Computed values

| Crystal | Symmetry | System | experimental value | Functional | Remark | Result |
|---|---|---|---|---|---|---|
| TaRhAu | #107 | (001) in-plane biaxial strain of -2.4% | - | DFT (r2SCAN) | - | 589 nm reflectivity 43.23 %; 589 nm refractive index 4.147; extinction coefficient at 589 nm 1.651; 193 nm refractive index 1.550; extinction coefficient at 193 nm 2.331 |
| CrRhNi2 | #22 | under biaxial strain of +2.4% in the (001) plane, other dimensions fixed | - | DFT (PBEsol) | doubtful: it relaxed to a cell whose proportions differ from the given one's by over 8% | 589 nm reflectivity 73.48 %; 589 nm refractive index 3.425; extinction coefficient at 589 nm 5.664; 193 nm refractive index 0.896; extinction coefficient at 193 nm 1.851 |
| Pb7Si2C3 | #156 | - | - | OFR2 | - | 589 nm reflectivity 59.10 %; 589 nm refractive index 2.337; extinction coefficient at 589 nm 3.424; 193 nm refractive index 1.145; extinction coefficient at 193 nm 1.932 |
| In4NP3 | #25 | - | - | DFT (PBEsol) | - | 589 nm reflectivity 33.84 %; 589 nm refractive index 3.541; extinction coefficient at 589 nm 0.888; 193 nm refractive index 1.425; extinction coefficient at 193 nm 2.456 |
| SnZnGe2O6 | #146 | - | - | HSE06+BSE | - | 589 nm reflectivity 12.93 %; 589 nm refractive index 2.123 |
| CuAu-type CuInS2 | - | -0.5% uniaxial strain parallel to [110] | unstrained CuInS2 (chalcopyrite, I-42d): refractive index 2.6 | r2SCAN0 | - | 589 nm reflectivity 22.74 %; 589 nm refractive index 2.823; extinction coefficient at 589 nm 0.021; 193 nm refractive index 2.955; extinction coefficient at 193 nm 1.311 |
| Mg2Ga2O5 | #194 | - | - | HSE06+BSE | - | 589 nm reflectivity 10.60 %; 589 nm refractive index 1.966 |
| GeSnTe2 | #123 | [001], [110] shear strain component = +1.5% | - | HLE17 | - | 589 nm reflectivity 68.69 %; 589 nm refractive index 3.992; extinction coefficient at 589 nm 5.107; 193 nm refractive index 1.431; extinction coefficient at 193 nm 0.858 |